Simulation summary

formula & symmetry & functional & remark & result \\
\hline
Ba₂CdPuO₆ & P2₁/c & r²SCAN+U & - & calculated band gap 1.33 eV \\
LaMg7Cu5 & Imm2 & r2SCAN meta-GGA & - & energy of formation -0.08 eV per atom \\
Ba₃FeS₅ & Pnma & r²SCAN+rVV10 & - & mean Bader basin volume (Ba) 26.1 Å³; mean Bader basin volume (Fe) 10.9 Å³; mean Bader basin volume (S) 30.3 Å³ \\
Rb₅GaCl₆ & C2/m & r²SCAN+rVV10 & - & energy of formation -2.01 eV per atom \\
LaPd₆Al & P4/mmm & r2SCAN meta-GGA & - & elastic constant (C11) 170 GPa; elastic constant (C12) 120 GPa; elastic constant (C13) 121 GPa; elastic constant (C33) 184 GPa; elastic constant (C44) 54.6 GPa; elastic constant (C66) 46.9 GPa \\
Sc₆Rh₅Al & Immm & r2SCAN meta-GGA & - & absorption of a small sphere in water (400 to 700 nm) 21 μm²/μm³; absorption of a small sphere in water (700 to 1350 nm) 5.9 μm²/μm³ \\
Ba₂Au₆Si₃ & P6̄2m & r2SCAN meta-GGA & metallic, and in good metals electrons carry most of the heat & bulk over shear modulus 3.64; longitudinal sound speed 3.16 km/s; transverse sound speed 1.41 km/s; mean sound speed 1.60 km/s; Debye temperature 169 K; minimum lattice thermal conductivity 0.42 W/(m K) \\
Hf₄FeZn₃ & P4/mmm & r2SCAN meta-GGA & - & shear modulus 55.8 GPa; Young's modulus 146 GPa; Poisson ratio 0.31; density 11.6 g/cm³; hydrostatic bulk modulus 127 GPa; universal anisotropy index 0.72 \\
Tc(SO₄)₂ & C2/c & r²SCAN+rVV10 & - & volume 13.4 Å³ per atom \\
CoInTiSe3 & P21/m & r2SCAN meta-GGA & - & quadrupole coupling size (In) 115 MHz; highest NQR line (In) 18.1 MHz; field gradient Vzz (Ti) -1.91 ×10²¹ V/m²; field gradient's asymmetry (Ti) 0.08; quadrupole coupling size (Ti) 11.4 MHz; highest NQR line (Ti) 2.44 MHz \\
Zr2Zn3Sn & Fmmm & r2SCAN meta-GGA & - & plasma frequency 2.90 eV; rms Fermi velocity 4.14 ×10⁵ m/s; resistivity times mean free path 26.8 ×10⁻¹⁶ Ω m²; lowest plasma frequency 2.15 eV; highest plasma frequency 3.96 eV; resistivity times mean free path along best axis 15.8 ×10⁻¹⁶ Ω m² \\
C₄H₈Cl₃MnN & Cmc2₁ & r²SCAN+rVV10 & - & largest spin moment within a sphere 4.41 μB; mean spin splitting in the top 1 eV of filled states 0.001 eV; mean spin splitting in the bottom 1 eV of empty states 0.003 eV; best other order less best altermagnet -0.1 meV per magnetic atom \\
K2LiNpS4 & P2/m & r2SCAN meta-GGA & - & energy above hull 82 meV/atom; cohesive energy 3.98 eV/atom; density 3.78 g/cm³; formation energy with spin-orbit coupling -1.556 eV/atom \\
Rb₂NpS₄ & I4/mmm & HSE06 hybrid DFT & - & calculated least direct gap 1.09 eV \\
Pt₈Zn₂Sb & C2/m & r2SCAN meta-GGA & - & reflectance (450 nm) 56 %; reflectance (550 nm) 60 %; reflectance (633 nm) 62 %; reflectance (650 nm) 62 % \\
HfNb₃Co₈ & R3m & r2SCAN meta-GGA & metallic, and in good metals electrons carry most of the heat & bulk over shear modulus 2.29; longitudinal sound speed 5.71 km/s; transverse sound speed 3.00 km/s; mean sound speed 3.35 km/s; Debye temperature 423 K; minimum lattice thermal conductivity 1.2 W/(m K) \\